cubic Fe3Au (No. 223), double counting: fixed, bands: r2scan, kelvin: 600
functional: r²SCAN+DMFT at 600 K with a fixed double counting, paramagnetic
paramagnet's gap by DMFT: 0.0 eV
paramagnet's largest lasting local moment along one axis by DMFT: 2.28 μB
largest instantaneous local moment along one axis by DMFT: 2.61 μB

tetragonal MgFe2Ni3Sb3 (No. 119)
functional: r²SCAN+DMFT at 600 K with a fixed double counting, paramagnetic
paramagnet's gap by DMFT: 0.0 eV
largest instantaneous local moment along one axis by DMFT: 2.82 μB
paramagnet's largest lasting local moment along one axis by DMFT: 2.64 μB

Mo2Mn4Zn5Al2B2 (Cmmm), double counting: fixed, kelvin: 600
functional: r²SCAN+DMFT at 600 K with a fixed double counting, paramagnetic
paramagnet's gap by DMFT: 0.0 eV
paramagnet's largest lasting local moment along one axis by DMFT: 3.12 μB
largest instantaneous local moment along one axis by DMFT: 3.34 μB

tetragonal LaTiN2 (No. 129), double counting: following, kelvin: 600
functional: PBEsol+DMFT at 600 K, paramagnetic
paramagnet's gap by DMFT: 0.0 eV
mass enhancement by DMFT: 1.00
electronic heat capacity coefficient γ by DMFT, per formula unit: 2.8 mJ/(mol K²)
paramagnet's largest lasting local moment along one axis by DMFT: 0.10 μB
largest instantaneous local moment along one axis by DMFT: 1.35 μB